Calculated properties

Yb-Au-Zn compound YbAuZn in Pnma, No. 62 / DFT (r2SCAN) / electrons per atom (filled shells, Yb 5d) 2.2 / band centre from the Fermi level (filled shells, Yb 5d) -3.22 eV / electrons per atom (filled shells, Yb 4f) 13.7 / band centre from the Fermi level (filled shells, Yb 4f) -0.39 eV / electrons per atom (filled shells, Au 5d) 9.6 / band centre from the Fermi level (filled shells, Au 5d) -5.12 eV
CsUTaO6 (cesium uranium tantalum oxide) in Imma, No. 74 / DFT (r2SCAN) / electrons per atom (filled shells, Ta 5d) 2.3 / band centre from the valence band top (filled shells, Ta 5d) -3.57 eV / electrons per atom (filled shells, O 2p) 4.7 / band centre from the valence band top (filled shells, O 2p) -2.17 eV
Au4SiBi in Cmcm, No. 63 / DFT (r2SCAN) / electrons per atom (filled shells, Au 5d) 9.7 / band centre from the Fermi level (filled shells, Au 5d) -4.90 eV / electrons per atom (filled shells, Si 3p) 3.0 / band centre from the Fermi level (filled shells, Si 3p) -4.45 eV / electrons per atom (filled shells, Bi 6s) 2.0 / band centre from the Fermi level (filled shells, Bi 6s) -11.08 eV
Y-Sc-Au compound YScAu4 in P4/mmm, No. 123 / DFT (r2SCAN) / electrons per atom (filled shells, Y 4d) 2.3 / band centre from the Fermi level (filled shells, Y 4d) -2.99 eV / electrons per atom (filled shells, Sc 3d) 1.9 / band centre from the Fermi level (filled shells, Sc 3d) -2.62 eV / electrons per atom (filled shells, Au 5d) 9.6 / band centre from the Fermi level (filled shells, Au 5d) -4.87 eV
Hf2ON2 in P1, No. 1 / DFT (r2SCAN) / electrons per atom (filled shells, Hf 5d) 1.9 / band centre from the valence band top (filled shells, Hf 5d) -3.44 eV / electrons per atom (filled shells, O 2p) 4.9 / band centre from the valence band top (filled shells, O 2p) -4.24 eV / electrons per atom (filled shells, N 2p) 4.2 / band centre from the valence band top (filled shells, N 2p) -2.27 eV
Cr-Pd-Pt compound Cr2Pd4Pt3 in C2/m, No. 12 / DFT (r2SCAN) / electrons per atom (filled shells, Cr 3d) 4.8 / band centre from the Fermi level (filled shells, Cr 3d) -1.88 eV / electrons per atom (filled shells, Pd 4d) 9.3 / band centre from the Fermi level (filled shells, Pd 4d) -2.97 eV / electrons per atom (filled shells, Pt 5d) 9.0 / band centre from the Fermi level (filled shells, Pt 5d) -3.25 eV
Ga-Bi compound GaBi in Fmmm, No. 69 / r2SCAN+rVV10 / electrons per atom (filled shells, Ga 4s) 1.4 / band centre from the Fermi level (filled shells, Ga 4s) -5.11 eV / electrons per atom (filled shells, Ga 4p) 1.7 / electrons per atom (filled shells, Bi 6s) 1.9 / band centre from the Fermi level (filled shells, Bi 6s) -10.73 eV / electrons per atom (filled shells, Bi 6p) 3.0
Sc6NiGe2 (scandium nickel germanide) in P-62m, No. 189 / DFT (r2SCAN) / electrons per atom (filled shells, Ge 4p) 3.5 / band centre from the Fermi level (filled shells, Ge 4p) -2.27 eV